Calculated properties

PBEsol ΔSCF on r2SCAN+rVV10 geometries gives a surface W atom (bonded to O and 10 W, and to Zn of the adsorbate; 1.2 Å below the adsorbate-free surface's top heavy atom; one of 2 alike) beside the adsorbed product of the step ZnEt2 → ZnEt* + Et* on half-monolayer (2×1) phase of O in triply coordinated sites on W(110) (adsorbed at an areal density of 0.88/nm²) (remark: its lab check passed, but had no case like this; the product may have lower forms) a binding energy of the W 4f7/2 photoemission line (zero at the Fermi level, calibrated using one measured line) of 31.37 eV and a ΔEB(W 4f7/2) relative to the substrate line of -0.02 eV.